formula, symmetry, case, theory, specific surface energy [J/m^2]
AlAuSr, "P6̄m2, No. 187", (112̄0) face, r2SCAN meta-GGA, 0.81
CsPb30Se30Br, R-3, (13-41) surface, r2SCAN meta-GGA, 0.25
Na5Ta12N20, C2/m, (201) surface, r2SCAN meta-GGA, 1.08
BaLaSbO, P4/nmm, (001) surface, r²SCAN+rVV10, 0.56